Simulation summary

Calculations on a shorted capacitor of tetragonal (P4mm) BaTiO3 (001) between IrO2-ended SrIrO3(001) electrodes (17 cation planes thick, ending in BaO, cubic perovskite SrIrO3 strained to fit the film, abrupt single-domain model) with PBEsol with a finer k-mesh on r2SCAN+rVV10 geometries (remark: the same calculation in HSE06 missed its lab check; a band edge is near the Fermi level in r2SCAN+rVV10, so carriers may spill into the film) yield an electron barrier (interface that the polarization points away from) of 0.68 eV, an electron barrier (interface that the polarization points toward) of -0.03 eV, a hole barrier (interface that the polarization points away from) of 1.12 eV and a hole barrier (interface that the polarization points toward) of 1.83 eV.
With PBEsol on r2SCAN+rVV10 geometries, we obtain for a shorted capacitor of wurtzite GaN (0001) between Zr(0001) electrodes (8 cation planes thick, hcp Zr strained to fit the film, single domain) (remark: the same calculation in HSE06 missed its lab check; an electrode reconstructed; an interface reacted; in GaN, electron barriers came out too high and hole barriers too low) an electron barrier (interface that the polarization points away from) of 0.31 eV, an electron barrier (interface that the polarization points toward) of 1.49 eV, a hole barrier (interface that the polarization points away from) of 1.57 eV and a hole barrier (interface that the polarization points toward) of 0.39 eV.
With PBEsol with a finer k-mesh on r2SCAN+rVV10 geometries, we obtain for a wurtzite Al₀.₆₇Sc₀.₃₃N(0001) film sandwiched between two Al(111) electrodes under short-circuit boundary conditions (8 cation planes thick, ordered alloy with zigzag chains of the rarer cation, fcc Al strained to fit the film, abrupt single-domain model, with 1/3 O added for each outermost cation at its top interface, polarized toward the top interface) (remark: the same calculation in HSE06 missed its lab check; an electrode reconstructed) an electron barrier (interface that the polarization points away from) of 0.67 eV, an electron barrier (interface that the polarization points toward) of 0.57 eV, a hole barrier (interface that the polarization points away from) of 2.14 eV and a hole barrier (interface that the polarization points toward) of 2.24 eV.
With spin-polarized r2SCAN+rVV10 on geometries relaxed without spin, we obtain for a wurtzite Al₀.₆₇Sc₀.₃₃N(0001) film sandwiched between two Pt(111) electrodes under short-circuit boundary conditions (8 cation planes thick, ordered alloy with zigzag chains of the rarer cation, at -2% biaxial strain, fcc Pt strained to fit the film, abrupt single-domain model) (remark: the same calculation in HSE06 missed its lab check) an electron barrier (interface that the polarization points away from) of 2.08 eV, an electron barrier (interface that the polarization points toward) of 2.49 eV, a hole barrier (interface that the polarization points away from) of 1.52 eV and a hole barrier (interface that the polarization points toward) of 1.11 eV.
Calculations on the short-circuited Al/PbTiO₃/Al heterostructure (tetragonal P4mm film, all layers (001)-oriented) (17 cation planes thick, ending in PbO, fcc Al strained to fit the film, abrupt single-domain model) with RPBE on r2SCAN+rVV10 geometries (remark: the same calculation in HSE06 missed its lab check; sensitive to the k-mesh; a band edge is near the Fermi level in r2SCAN+rVV10, so carriers may spill into the film) yield an electron barrier (interface that the polarization points away from) of 0.46 eV, an electron barrier (interface that the polarization points toward) of 0.05 eV, a hole barrier (interface that the polarization points away from) of 1.32 eV and a hole barrier (interface that the polarization points toward) of 1.73 eV.
With RPBE on r2SCAN+rVV10 geometries, we obtain for the MoN(0001)/w-AlN(0001)/MoN(0001) junction in short circuit with N termination of both electrodes (8 cation planes thick, NiAs-type MoN strained to fit the film, abrupt single-domain model) (remark: the same calculation in HSE06 missed its lab check; an electrode reconstructed) an electron barrier (interface that the polarization points away from) of 2.72 eV, an electron barrier (interface that the polarization points toward) of 3.44 eV, a hole barrier (interface that the polarization points away from) of 1.64 eV and a hole barrier (interface that the polarization points toward) of 0.92 eV.
With RPBE on r2SCAN+rVV10 geometries, we obtain for a shorted capacitor of tetragonal (P4mm) BaTiO3 (001) between RuO2-ended SrRuO3(001) electrodes (17 cation planes thick, ending in BaO, cubic perovskite SrRuO3 strained to fit the film, abrupt single-domain model, with La in place of all the outermost cations at its top interface, polarized away from the top interface, reached by spontaneous reversal from the opposite polarity) (remark: the same calculation in HSE06 missed its lab check; sensitive to spin; a band edge is near the Fermi level in r2SCAN+rVV10, so carriers may spill into the film) an electron barrier (interface that the polarization points away from) of 0.26 eV, an electron barrier (interface that the polarization points toward) of -0.01 eV, a hole barrier (interface that the polarization points away from) of 1.65 eV and a hole barrier (interface that the polarization points toward) of 1.91 eV.
With TASK on r2SCAN+rVV10 geometries, we obtain for an orthorhombic (Pca2_1) Hf₀.₅Zr₀.₅O₂(001) ferroelectric capacitor with Ti-terminated TiN(111) electrodes at zero bias (8 cation planes thick, ordered alloy, rock-salt TiN strained to fit the film, abrupt single-domain model, polarization counted from cubic fluorite, with 1/2 F added for each outermost cation at its top interface, polarized away from the top interface) (remark: the same calculation in HSE06 missed its lab check) an electron barrier (interface that the polarization points away from) of 0.72 eV, an electron barrier (interface that the polarization points toward) of 0.62 eV, a hole barrier (interface that the polarization points away from) of 4.60 eV and a hole barrier (interface that the polarization points toward) of 4.70 eV.
With self-consistent HSE06 on r2SCAN+rVV10 geometries, we obtain for wurtzite AlN(0001) sandwiched between short-circuited Zr(0001) electrodes (8 cation planes thick, hcp Zr strained to fit the film, single domain) (remark: the same calculation in HSE06 missed its lab check; an electrode reconstructed; an interface reacted; a hybrid is unreliable in the metal) an electron barrier (interface that the polarization points away from) of 2.47 eV, an electron barrier (interface that the polarization points toward) of 3.05 eV, a hole barrier (interface that the polarization points away from) of 3.22 eV and a hole barrier (interface that the polarization points toward) of 2.64 eV.
Calculations on a shorted capacitor of polar (Pca21) HfO2 (001) between Mo-ended MoN(0001) electrodes (8 cation planes thick, NiAs-type MoN strained to fit the film, abrupt single-domain model, polarization counted from cubic fluorite) with LDA on r2SCAN+rVV10 geometries (remark: the same calculation in HSE06 missed its lab check; the electrode is strained by up to 5.7%) yield an electron barrier (interface that the polarization points away from) of 1.39 eV, an electron barrier (interface that the polarization points toward) of 1.81 eV, a hole barrier (interface that the polarization points away from) of 2.93 eV and a hole barrier (interface that the polarization points toward) of 2.52 eV.
With HSE06 band edges on the r2SCAN+rVV10 line-up, we obtain for a zero-bias MIM junction of FE Hf₀.₅Zr₀.₅O₂(001) (Pca2_1) with Mo(110) on both sides (8 cation planes thick, ordered alloy, bcc Mo strained to fit the film, abrupt single-domain model, polarization counted from cubic fluorite, with Ta in place of all the outermost cations and 1/2 O added for each outermost cation at its top interface, polarized toward the top interface) (remark: this method missed its lab check) an electron barrier (interface that the polarization points away from) of 2.06 eV, an electron barrier (interface that the polarization points toward) of 1.66 eV, a hole barrier (interface that the polarization points away from) of 3.70 eV and a hole barrier (interface that the polarization points toward) of 4.10 eV.
Calculations on a zero-bias MIM junction of FE ZrO₂(001) (Pca2_1) with Re(0001) on both sides (8 cation planes thick, hcp Re strained to fit the film, abrupt single-domain model, polarization counted from cubic fluorite) with LDA on r2SCAN+rVV10 geometries (remark: the same calculation in HSE06 missed its lab check; the electrode is strained by up to 6.0%) yield an electron barrier (interface that the polarization points away from) of 1.26 eV, an electron barrier (interface that the polarization points toward) of 1.76 eV, a hole barrier (interface that the polarization points away from) of 2.58 eV and a hole barrier (interface that the polarization points toward) of 2.07 eV.
With PBEsol with a finer k-mesh on r2SCAN+rVV10 geometries, we obtain for a short-circuited capacitor of tetragonal P4mm BaTiO₃(001) with Rh-terminated RhAl(001) electrodes (17 cation planes thick, ending in BaO, CsCl-type RhAl strained to fit the film, abrupt single-domain model) (remark: the same calculation in HSE06 missed its lab check; the electrode is strained by up to 5.7%) an electron barrier (interface that the polarization points away from) of 0.31 eV, an electron barrier (interface that the polarization points toward) of 0.43 eV, a hole barrier (interface that the polarization points away from) of 1.51 eV and a hole barrier (interface that the polarization points toward) of 1.40 eV.
Calculations on a wurtzite ZnO(0001) film sandwiched between two Ir(111) electrodes under short-circuit boundary conditions (8 cation planes thick, fcc Ir strained to fit the film, abrupt single-domain model) with RPBE on r2SCAN+rVV10 geometries (remark: the same calculation in HSE06 missed its lab check; carriers spilled into the film in r2SCAN+rVV10, so barriers and fields reflect a pinned band edge, not the interface) yield an electron barrier (interface that the polarization points away from) of -0.56 eV, an electron barrier (interface that the polarization points toward) of 0.30 eV, a hole barrier (interface that the polarization points away from) of 1.47 eV and a hole barrier (interface that the polarization points toward) of 0.61 eV.
Calculations on a wurtzite GaN(0001) film sandwiched between two W(110) electrodes under short-circuit boundary conditions (8 cation planes thick, bcc W strained to fit the film, single domain) with PBEsol on r2SCAN+rVV10 geometries (remark: the same calculation in HSE06 missed its lab check; an interface reacted; a band edge is near the Fermi level in r2SCAN+rVV10, so carriers may spill into the film; in GaN, electron barriers came out too high and hole barriers too low) yield an electron barrier (interface that the polarization points away from) of 0.07 eV, an electron barrier (interface that the polarization points toward) of 1.05 eV, a hole barrier (interface that the polarization points away from) of 1.82 eV and a hole barrier (interface that the polarization points toward) of 0.85 eV.
With PBEsol in Quantum ESPRESSO on r2SCAN+rVV10 geometries, we obtain for a shorted capacitor of wurtzite Al0.67Sc0.33N (0001) between Re(0001) electrodes (8 cation planes thick, ordered alloy with zigzag chains of the rarer cation, hcp Re strained to fit the film, abrupt single-domain model) (remark: the same calculation in HSE06 missed its lab check) an electron barrier (interface that the polarization points away from) of 0.95 eV, an electron barrier (interface that the polarization points toward) of 1.07 eV, a hole barrier (interface that the polarization points away from) of 1.90 eV and a hole barrier (interface that the polarization points toward) of 1.78 eV.
With PBEsol with a finer k-mesh on r2SCAN+rVV10 geometries, we obtain for a short-circuited SrMoO₃/PbZr₀.₅Ti₀.₅O₃/SrMoO₃ (001) capacitor with a tetragonal P4mm film and SrO-terminated electrodes (17 cation planes thick, ending in (Zr,Ti)O2, ordered alloy, cubic perovskite SrMoO3 strained to fit the film, abrupt single-domain model) (remark: the same calculation in HSE06 missed its lab check; carriers spilled into the film in r2SCAN+rVV10, so barriers and fields reflect a pinned band edge, not the interface) an electron barrier (interface that the polarization points away from) of 1.05 eV, an electron barrier (interface that the polarization points toward) of -0.40 eV, a hole barrier (interface that the polarization points away from) of 1.37 eV and a hole barrier (interface that the polarization points toward) of 2.82 eV.
With PBEsol with a finer k-mesh on r2SCAN+rVV10 geometries, we obtain for the short-circuited Ir/BaTiO₃/Ir heterostructure (tetragonal P4mm film, all layers (001)-oriented) (17 cation planes thick, ending in BaO, fcc Ir strained to fit the film, abrupt single-domain model) (remark: the same calculation in HSE06 missed its lab check; carriers spilled into the film in r2SCAN+rVV10, so barriers and fields reflect a pinned band edge, not the interface) an electron barrier (interface that the polarization points away from) of -0.23 eV, an electron barrier (interface that the polarization points toward) of 0.66 eV, a hole barrier (interface that the polarization points away from) of 2.07 eV and a hole barrier (interface that the polarization points toward) of 1.19 eV.
Calculations on a short-circuited SrRuO₃/PbTiO₃/SrRuO₃ (001) capacitor with a tetragonal P4mm film and RuO₂-terminated electrodes (17 cation planes thick, ending in PbO, at -3% biaxial strain, cubic perovskite SrRuO3 strained to fit the film, abrupt single-domain model) with HSE06 band edges on the r2SCAN+rVV10 line-up (remark: this method missed its lab check; sensitive to spin; carriers spilled into the film in r2SCAN+rVV10, so barriers and fields reflect a pinned band edge, not the interface) yield an electron barrier (interface that the polarization points away from) of 2.26 eV, an electron barrier (interface that the polarization points toward) of 0.24 eV, a hole barrier (interface that the polarization points away from) of 0.72 eV and a hole barrier (interface that the polarization points toward) of 2.74 eV.
Calculations on a zero-bias MIM junction of FE Hf₀.₅Zr₀.₅O₂(111) (Pca2_1) with Ru(0001) on both sides (6 cation planes thick, ordered alloy, hcp Ru strained to fit the film, abrupt single-domain model, polarization counted from cubic fluorite) with RPBE on r2SCAN+rVV10 geometries (remark: the same calculation in HSE06 missed its lab check) yield an electron barrier (interface that the polarization points away from) of 1.62 eV, an electron barrier (interface that the polarization points toward) of 1.81 eV, a hole barrier (interface that the polarization points away from) of 2.51 eV and a hole barrier (interface that the polarization points toward) of 2.32 eV.
Calculations on a shorted capacitor of wurtzite Ga0.67Sc0.33N (0001) between Nb-ended NbN(111) electrodes (8 cation planes thick, ordered alloy with zigzag chains of the rarer cation, rock-salt NbN strained to fit the film, abrupt single-domain model) with r2SCAN+rVV10 (remark: the same calculation in HSE06 missed its lab check; the electrode is strained by up to 6.2%) yield an electron barrier (interface that the polarization points away from) of 1.16 eV, an electron barrier (interface that the polarization points toward) of 1.02 eV, a hole barrier (interface that the polarization points away from) of 2.34 eV and a hole barrier (interface that the polarization points toward) of 2.47 eV.
With LDA on r2SCAN+rVV10 geometries, we obtain for a wurtzite Al₀.₆₇Sc₀.₃₃N(0001) film sandwiched between two Mo(110) electrodes under short-circuit boundary conditions (8 cation planes thick, ordered alloy with zigzag chains of the rarer cation, bcc Mo strained to fit the film, abrupt single-domain model, with 2/3 N added for each outermost cation at its top interface, polarized toward the top interface) (remark: the same calculation in HSE06 missed its lab check) an electron barrier (interface that the polarization points away from) of 0.79 eV, an electron barrier (interface that the polarization points toward) of 1.31 eV, a hole barrier (interface that the polarization points away from) of 2.03 eV and a hole barrier (interface that the polarization points toward) of 1.51 eV.
With PBEsol with a finer k-mesh on r2SCAN+rVV10 geometries, we obtain for a wurtzite-type Al₀.₆₇Sc₀.₃₃N(0001) capacitor with Ta-terminated TaN(111) electrodes at zero bias (8 cation planes thick, ordered alloy with zigzag chains of the rarer cation, rock-salt TaN strained to fit the film, abrupt single-domain model) (remark: the same calculation in HSE06 missed its lab check; the electrode is strained by up to 5.4%; a band edge is near the Fermi level in r2SCAN+rVV10, so carriers may spill into the film) an electron barrier (interface that the polarization points away from) of 0.62 eV, an electron barrier (interface that the polarization points toward) of -0.03 eV, a hole barrier (interface that the polarization points away from) of 1.97 eV and a hole barrier (interface that the polarization points toward) of 2.63 eV.
Calculations on a wurtzite-type ZnO(0001) capacitor with O-terminated RuO₂(101) electrodes at zero bias (8 cation planes thick, rutile RuO2 strained to fit the film, abrupt single-domain model) with HSE06 band edges on the r2SCAN+rVV10 line-up (remark: this method missed its lab check; carriers spilled into the film in r2SCAN+rVV10, so barriers and fields reflect a pinned band edge, not the interface) yield an electron barrier (interface that the polarization points away from) of 1.42 eV, an electron barrier (interface that the polarization points toward) of 0.12 eV, a hole barrier (interface that the polarization points away from) of 1.14 eV and a hole barrier (interface that the polarization points toward) of 2.45 eV.